Simulation summary

We ran rev-vdW-DF2 on the band of the antisymmetric Si-C stretch of CH3 bonded to Si (mixed with the rock of CH3 bonded to Si; one mode per cell) at the reacting site after the step O-H* + SiMe3(NMe2) → O-SiMe3* + HNMe2 on α-quartz SiO2(10-10) with 7.6 vicinal silanols per nm² (1.3 nm² cell) (remark: such values missed their lab check in r2SCAN+rVV10; the product may have lower forms; less sure, as it couples to atoms that were held) and found that its harmonic wavenumber is 679 cm-1.

We ran rev-vdW-DF2 on the band of the antisymmetric Mo-C stretch of C bonded to three Mo and O (mixed with the skeletal bend at C bonded to three Mo and O; one mode per cell) at the reacting site after the step W(CO)6 → W(CO)5* + CO* on bare Mo(110) (1.1 nm² cell) (remark: such values missed their lab check in r2SCAN+rVV10; the product may have lower forms) and found that its harmonic wavenumber is 308 cm-1.